First-principles data

amorphous Si44N62H26 (a model of SiN:H at 20 at.% H concentration), one Xe atom, at one cell's lowest site, centred 2.87 Å from the nearest atom of the undisturbed glass, closest contact Xe to H 2.88 Å by r²SCAN on r²SCAN+rVV10 geometries (remark: not checked against measurements; the glass is a bond-switching model) -> solution energy E_sol (gas-phase reference, negative = bound) -0.10 eV